DFT results

CsC2O2 [C2/m], neutral O vacancy, 40-atom cell by DFT (LDA) → calculated widest gap near the Fermi level 2.022 eV, calculated gap between filled and empty levels 2.022 eV
Pd5InSe [P4/mmm] by r2SCAN-L → density of states within about 0.4 eV of the Fermi level 0.425 states/eV per atom
trigonal Pt2Ag [P-3m1] by DFT-r2SCAN → density of states within about 0.2 eV of the Fermi level 0.922 states/eV per atom, mean Fermi velocity 4.898 10⁵ m/s
D0c Pt3Al by DFT-r2SCAN → density of states within about 0.4 eV of the Fermi level 0.477 states/eV per atom